glassy InGaZnO4, H atom (of a hydroxyl; nearest O at 0.989 and 1.69 Å; its O has Zn at 2.02 Å (which has 5 O), Zn at 2.14 Å (4 O), In at 2.40 Å (6 O)) at interstitial H (charge -1; as a hydroxyl; nearest metals Zn at 2.4 Å, Zn at 2.4 Å, Zn at 2.5 Å, In at 2.7 Å and Ga at 2.8 Å) | HSE06 on r2SCAN geometries (remark: such values missed their lab check, which had only other elements; a learned potential made the glass; metals trap two of the electrons, and in HSE06 such forms are almost never as stable as charge +1; includes a lasting rearrangement of the glass) | quadrupole coupling C_Q of ²H: 0.219 MHz | field-gradient asymmetry η: 0.04
amorphous Ga-Zn oxide (Ga:Zn = 2:1), H atom (neighbours Zn at 1.75 Å (which has 3 O), Ga at 1.76 Å (3 O); nearest O at 2.45 and 2.50 Å) at an O vacancy holding one H (charge -1; as H on metal; the missing O was bonded to 2 Ga and 2 Zn; nearest metals Ga at 1.1 Å, Ga at 1.7 Å, Zn at 2.5 Å, Ga at 3.2 Å and Zn at 3.4 Å) | LAK on r2SCAN geometries (remark: such values missed their lab check, which had only other elements; a learned potential made the glass; metals trap two of the electrons, and in HSE06 such forms are almost never as stable as charge +1; includes a lasting rearrangement of the glass) | quadrupole coupling C_Q of ²H: 0.051 MHz | field-gradient asymmetry η: 0.58